Computed values

Calculations on Al on Si's site next to interstitial O in diamond cubic Si in Fd-3m (charge 0, spin 1/2, about Cs symmetry, nucleus: Si with 4 Si at 2.35 to 2.36 Å, 3.64 Å from the atom with the most spin) with PBEsol on HSE06 geometries (remark: this charge is never the stable one; probably depends on the cell's size; sensitive to the k-mesh; the isotropic part lacks core polarization) yield an A_iso(²⁹Si) of -12.0 MHz and an anisotropic ²⁹Si hyperfine constant b (A∥ = a + 2b) of -4.43 MHz.